Simulation summary

| Crystal | Method | Remark | Result |
|---|---|---|---|
| Ge0.875Sn0.125/GaP0.625Sb0.375 interface, (110) orientation, at the in-plane lattice constant of Ge | HSE06 + SOC | this method failed a lab check: barrier for electrons | Ec(GaP0.625Sb0.375) - Ec(Ge0.875Sn0.125) 0.506 eV |
| InAs0.6875Sb0.3125/In0.5Ga0.5As0.75Sb0.25 on GaSb(001) | HSE06 + SOC | - | Ec(In0.5Ga0.5As0.75Sb0.25) - Ec(InAs0.6875Sb0.3125) 0.022 eV; Ev(InAs0.6875Sb0.3125) - Ev(In0.5Ga0.5As0.75Sb0.25) 0.032 eV; calculated band gap Eg of InAs0.6875Sb0.3125 0.097 eV |
| In0.3125Ga0.6875As/In0.5Ga0.5P interface, (001) orientation, at the in-plane lattice constant of AlP0.625Sb0.375 | HSE06 + SOC | - | Ec(In0.5Ga0.5P) - Ec(In0.3125Ga0.6875As) 0.401 eV |
| Al0.1875Ga0.8125N/In0.25Al0.75N interface, (0001) orientation, at the in-plane lattice constant of GaN | HSE06 + SOC | the electron barrier from the first layer into the second missed its lab check | Ec(In0.25Al0.75N) - Ec(Al0.1875Ga0.8125N) -0.177 eV |
| AlP0.0625Sb0.9375/InAs0.125P0.5625Sb0.3125 interface, (001) orientation, at the in-plane lattice constant of GaSb | HSE06 + SOC | - | Ec(InAs0.125P0.5625Sb0.3125) - Ec(AlP0.0625Sb0.9375) -0.997 eV; calculated band gap Eg of InAs0.125P0.5625Sb0.3125 0.515 eV |
| In0.5Al0.5As0.0625P0.9375/GaAs interface, (110) orientation, at the in-plane lattice constant of GaAs | HSE06 + SOC | - | Ec(GaAs) - Ec(In0.5Al0.5As0.0625P0.9375) -0.192 eV |
| In0.5Al0.4375Ga0.0625P/GaAs on GaAs(001) | HSE06 + SOC | - | Ec(GaAs) - Ec(In0.5Al0.4375Ga0.0625P) -0.220 eV |
| In0.0625Al0.9375P0.4375Sb0.5625/InP on InP(001) | HSE06 + SOC | the electron barrier from the first layer into the second and hole barrier from the first layer into the second missed their lab checks | Ec(InP) - Ec(In0.0625Al0.9375P0.4375Sb0.5625) -0.542 eV |
| In0.5Al0.5P/In0.1875Ga0.8125As0.875P0.125 on In0.1875Al0.8125As(001) | HSE06 + SOC | - | Ec(In0.1875Ga0.8125As0.875P0.125) - Ec(In0.5Al0.5P) -0.414 eV |